We ran r2SCAN+rVV10 on an isolated slab with 8 metal-atom layers built from bulk ferroelectric Pca21 Hf0.5Zr0.5O2 in the (011) orientation (polar axis c, Hf and Zr in alternate planes, with 5 H2O taken up on each face per 37 Å² cell) (remark: not checked against measurements; the bare film is only metastable; some molecules are loosely bound and turn easily; sensitive to the arrangement of H) and found that its shift in bulk-based ionization potential from the bare-slab value (averaged over both surfaces) is 0.25 eV. When a free-standing (101) film of 8 cation layers cut from polar orthorhombic (Pca21) HfO2 (polar axis c, with 3 × (O replaced by NH) on each face per 36 Å² cell) is calculated with HSE06 on r2SCAN+rVV10 geometries (remark: not checked against measurements; the bare film is only metastable; it may have no barrier to the lower form; sensitive to the arrangement of H; only metastable), the shift in bulk-based ionization potential from the bare-slab value (averaged over both surfaces) is -0.92 eV.